Simulation summary

With rVV10, we obtain for Au9Nb2Ti [P-3m1, #164] (remark: doubtful: it includes the strain energy of another functional's geometry) a formation energy of 0.2 eV per atom.
Calculations on TiScB4 [P6/mmm, #191] with rev-vdW-DF2 yield a formation energy of -1.0 eV per atom.